Simulation summary

HSE06 on r2SCAN geometries predicts that an O atom (bonded to 1 In, 1 Ga and 2 Zn; 3.53 Å from the defect) at interstitial H (charge +1; as a hydroxyl; nearest metals Ga at 2.5 Å, Zn at 2.6 Å, Zn at 2.7 Å, In at 2.7 Å and Zn at 3.1 Å) in a-InGaZnO4 (remark: such values missed their lab check; a learned potential made the glass) has a nuclear quadrupole coupling constant C_Q of ¹⁷O of 3.52 MHz.